Within PBE, a sheet of In2SbAsSe3Te3 (on the lattice of Ga2SbAsSe3Te3) (remark: doubtful) is found to have an ionization potential of 5.2 eV.